Computed values

r2SCAN with spin–orbit coupling gives CLa2N2O4Si (No. 14) a spin splitting of the valence band of 0.00 meV, a linear-in-k valence-band spin-splitting parameter of 0.00 eV Å, a CB spin splitting of 0.00 meV and a CB spin-splitting coefficient α of 0.00 eV Å.